Simulation summary

Formula & Space group & Theory & Result \\
\hline
rhombohedral KNa$_2$SbBr$_6$ & R3, no. 146 & r2SCAN+SOC & r2SCAN band gap with spin-orbit coupling 3.20 eV \\
La3Ir4Ge4 & Immm & DFT-r2SCAN & ΔH$_f$ -0.92 eV per atom \\
tetragonal AgBiPdF$_6$ & P4$_2$nm, no. 102 & DFT-r2SCAN & nearest-neighbour Pd–F distance 2.18 Å; nearest-neighbour Bi–F distance 2.25 Å; nearest-neighbour Ag–F distance 2.36 Å \\
monoclinic K$_2$Tl$_2$HgBr$_6$ & C2/m, no. 12 & DFT-HSE06 & calculated band gap 2.79 eV \\